compound  symmetry  functional  real permittivity ε′ at 633 nm  imaginary part of the dielectric function at 633 nm
Co1 La8 Ru2  C2/m  DFT (r2SCAN)  -5.6  21